Calculated properties

Within PBEsol+DMFT, V2Si (I4/mcm) (on the lattice of Mo2Si) is found to have a largest paramagnetic-state d-shell local moment at long times of 0.364 Bohr magnetons, a maximum short-time (τ = 0) d-shell moment of 1.976 Bohr magnetons and a QP mass enhancement of 1.414.

Within SCAN+rVV10, TiNH (F-43m) is found to have a calculated minimum direct band gap of 0.805 eV.

Within PBEsol, RbLiGeF<sub>6</sub> (P312) is found to have an incompressibility of 28 GPa.

YMo5 (P4/mmm) (on the lattice of ScMo5) was studied in r²SCAN, where its average nearest-neighbor distance equals 2.719 Å and its average distance from the Y site to its 14 nearest neighbors equals 3.074 Å.

BaSrO4 (Cmmm) was studied in r²SCAN, where its first-shell Sr bond distance (max.) equals 2.715 Å.

Within r²SCAN, Be<sub>2</sub>Ge<sub>2</sub>PAs<sub>3</sub> (C2) is found to have a formation enthalpy of -0.27 eV/atom.

Within PBEsol, Fe2Al3Ga (C2) (-1% biaxial strain in the (001) plane) is found to have a lowest ω<sub>opt</sub>(Γ) (< 0 if imaginary) of 116.3 1/cm.

NaGeAs (P6<sub>3</sub>mc) was studied in r²SCAN, where its calculated minimum direct band gap equals 0.958 eV.

Within r²SCAN, BaCa<sub>3</sub>Zn<sub>4</sub>Ge<sub>4</sub> (C2/m) (uniaxial strain ε = -1.6% along [001]) is found to have a N(E) within ~0.4 eV of E<sub>F</sub> of 0.198 states/eV per atom, an E<sub>strain</sub> of 2.461 meV atom⁻¹ and a tension-positive uniaxial stress of -2.138 GPa.

RbLi2ScSb2 (P-3m1) was studied in r²SCAN (remark: doubtful), where its CBM effective mass equals 0.26 m₀.

Within PET-MAD-S 1.6 (machine-learned potential), Ga<sub>2</sub>Al<sub>5</sub>P<sub>4</sub>As<sub>3</sub> (R3m) is found to have a lowest ω<sub>opt</sub>(Γ) (< 0 if imaginary) of 44.70 1/cm.

Ru<sub>2</sub>Pt<sub>3</sub> (R-3m) (ε<sub>biax</sub> = +0.8% in the (0001) plane) was studied in optB86b-vdW, where its N(E) within ~0.2 eV of E<sub>F</sub> equals 1.096 states/eV per atom.

Within r²SCAN, BaMoO4 (I41/amd) is found to have a formation enthalpy of -2.77 eV/atom. Measurements on BaMoO4 (I41/a) find a formation enthalpy of -373.8 kcal/mol, or -2.702 eV/atom (298 K).

Within PBEsol, FrK<sub>2</sub>F<sub>3</sub> (P-3m1) (+2.4% [0001] uniaxial strain, lateral dimensions fixed) is found to have a lowest ω<sub>opt</sub>(Γ) (< 0 if imaginary) of 47.06 1/cm, a ⟨ε<sub>∞</sub>⟩ of 2.279, a static refractive index n(0) averaged over directions of 1.510 and a refractive index difference n<sub>e</sub> − n<sub>o</sub> of -0.035.

ScGaAl<sub>2</sub>N<sub>4</sub> (Cm) (uniaxial strain ε = -2% along [001]) was studied in PBEsol, where its first-shell Al bond distance (max.) equals 1.948 Å and its average lateral strain equals 0.648 %.

Ag<sub>2</sub>Zn<sub>2</sub>AlGaTe<sub>6</sub> (P1) was studied in HSE06, where its volume per atom equals 30.3 Å³/atom.

GaAsS3Se (P1) was studied in PBEsol (remark: without LO-TO splitting), where its highest-frequency Γ mode without LO–TO splitting equals 389 1/cm.

ZrNbMoPd (F-43m) was studied in PBEsol, where its C<sub>44</sub> equals 73.95 GPa, its isotropically averaged Drude plasma energy equals 4.403 eV, its directionally averaged resistivity–mean free path product equals 10.34 10⁻¹⁶ Ω m², its Poisson's ratio (Voigt–Reuss–Hill average) equals 0.345, its aggregate compressional wave velocity V<sub>P</sub> equals 5.433 km/s and its shear sound speed (polycrystalline) equals 2.642 km/s.

Ta<sub>3</sub>W<sub>2</sub>Mo (Cmmm) was studied in AM05, where its calculated E<sub>gap</sub> equals 0.00 eV.

Ge<sub>3</sub>S<sub>2</sub>Te (P-3m1) was studied in TM (remark: doubtful: it includes the strain energy of another functional's geometry), where its formation enthalpy equals -0.15 eV/atom.

Zr3BN (R-3) was studied in HSE06, where its volume per atom equals 15.5 Å³/atom.

CdZn<sub>3</sub>S<sub>3</sub>Te (P3m1) was studied in Stillinger-Weber (force field) (remark: without LO-TO splitting), where its highest-frequency Γ mode without LO–TO splitting equals 442 1/cm.

Within PBEsol, ZrNi<sub>5</sub> (Cmmm) is found to have a lowest ω<sub>opt</sub>(Γ) (< 0 if imaginary) of 137.8 1/cm.

Within r²SCAN, WC-type NbN (P-6m2) (ε<sub>biax</sub> = -2% in the (10-10) plane) (remark: doubtful) is found to have an electron-phonon coupling constant λ of 0.090 and an electronic MFP λ<sub>e</sub> (T = 300 K) of 26.68 nm. Experiment gives unstrained NbN (phase not stated) an electron–phonon coupling constant of 0.95 (femtosecond pump-probe reflectivity).